When tetragonal Mg<sub>6</sub>CdZnS<sub>8</sub> [P4/mmm] is calculated with evGW@r2SCAN, the calculated widest gap in the density of states around E<sub>F</sub> is 1.483 eV and the calculated energy separation between the highest filled and lowest empty states is 1.483 eV.

When a neutral F vacancy (site 1 of 2) in Sr6N2OF3 [C2/m] (36-atom cell, from the pure elements) is calculated with HSE06 hybrid DFT (remark: doubtful: it includes the strain energy of another functional's geometry), the defect formation energy is 5.3 eV.

When NdCo2As2 [I4/mmm] is calculated with HSE06 hybrid DFT, the net spin moment is 1.0 μ_B/atom.

We ran r2SCAN+SOC on Hf3Ti2C2N3 [R-3m] and found that its DOS near E<sub>F</sub> (about ±0.4 eV) is 0.291 states/eV per atom.